Simulation summary

Formula & System & Theory & Remark & Result \\
\hline
H adsorbed on clean cubic TaN(100), coverage 10.4 nm⁻² & in-plane supercell area: 0.77 nm2 & r2SCAN+rVV10 & a rebuilt layer, which a real surface needn't reach; from a provisional projection; the slab may be too thin; the starting surface has a lower form & ⟨ICOHP⟩ of intact Ta–N back bonds before modification (lifted surface Ta bearing 4 added H) -2.75 eV; bond-averaged ICOHP after modification between a lifted surface Ta bound to 4 added H and the N neighbours to which it is still back-bonded -4.44 eV \\
GaN(0001) (0.75 ML OH and 0.25 ML H$_2$O filling the Ga top sites) + 1.9 HF adsorbed per nm² & in-plane supercell area: 1.05 nm2 & r2SCAN+rVV10 & a rebuilt layer, which a real surface needn't reach; from a provisional projection; the polar slab has an unscreened field; the starting surface has a lower form & ⟨ICOHP⟩ of intact Ga–N back bonds before modification (lifted surface Ga bearing 1 added F) -5.64 eV; bond-averaged ICOHP after modification between a lifted surface Ga bound to 1 added F and the N neighbours to which it is still back-bonded -4.08 eV \\